Rh2NiCs2Se4 (Fmmm, No. 69)
functional: r²SCAN+rVV10
electron band mass: 4.40 m₀

Li3VSe2S2 (Cmm2)
functional: r²SCAN+rVV10
electron band mass: 2.50 m₀

K2NaP (P63/mmc)
functional: r²SCAN+rVV10
electron band mass: 0.20 m₀

TlCsI2 (P4/mmm, No. 123)
functional: r²SCAN+rVV10
electron band mass: 0.44 m₀

Pb2Li6O7 (P-1, No. 2)
functional: DFT (r2SCAN)
electron band mass: 0.49 m₀

AgMg5O6 (C2/m)
functional: DFT (r2SCAN)
electron band mass: 4.80 m₀

pyrite-type ZnSe2
functional: DFT (r2SCAN)
electron band mass: 0.49 m₀

Nb3Rb5OF18 (I4cm, No. 108)
functional: DFT (r2SCAN)
electron band mass: 1.80 m₀

OsTb4Cl4 (C2/c, No. 15)
functional: r²SCAN+rVV10
electron band mass: 2.50 m₀

PtDySb (F-43m, No. 216)
functional: DFT (r2SCAN)
electron band mass: 0.07 m₀

InCa3N3 (Cmcm, No. 63)
functional: DFT (r2SCAN)
electron band mass: 0.27 m₀

Hf4EuLa3O14 (R-3m, No. 166)
functional: DFT (r2SCAN)
electron band mass: 15.00 m₀

TbAl3B4O12 (R32, No. 155)
functional: DFT (r2SCAN)
electron band mass: 3.00 m₀

SnTeS4 (P2/m, No. 10)
functional: r²SCAN+rVV10
electron band mass: 0.46 m₀

PaRb2I4Cl2 (C2/m, No. 12)
functional: r²SCAN+rVV10
electron band mass: 8.10 m₀

MnAgNaCl6 (C2, No. 5)
functional: r²SCAN+U+rVV10
electron band mass: 19.00 m₀

C10H12MnN2O6 (C2/c, No. 15)
functional: r²SCAN+rVV10
electron band mass: 3.80 m₀

TbS2 (P21/c, No. 14)
functional: DFT (r2SCAN)
electron band mass: 0.38 m₀

C16H10N4 (C2, No. 5)
functional: r²SCAN+rVV10
electron band mass: 6.20 m₀

AlCs6As3 (P21/m, No. 11)
functional: r²SCAN+rVV10
electron band mass: 0.36 m₀

BiYLi2S4 (P2/m, No. 10)
functional: DFT (r2SCAN)
electron band mass: 0.45 m₀

IrAgFr2F6 (Fm-3m, No. 225)
functional: DFT (r2SCAN)
electron band mass: 0.82 m₀

InPbSeI (R3m, No. 160)
functional: r²SCAN+rVV10
electron band mass: 0.41 m₀

NpScNa2Te4 (P2/m, No. 10)
functional: r²SCAN+rVV10
electron band mass: 0.68 m₀